DFT results

Calculations on an K atom inserted into amorphous Ir$_{45}$Ta$_{55}$ (initially placed in the largest voids and relaxed, averaged over sites) with DFT (r2SCAN) (remark: a learned potential made the glass) yield a Bader charge of K at rest of 0.53 e, a volume of the Bader basin of K at its resting site of 13.6 Å3, a K magmom, relaxed site of 0 μ_B and an equilibrium distance between K and the closest atom of 2.69 Å.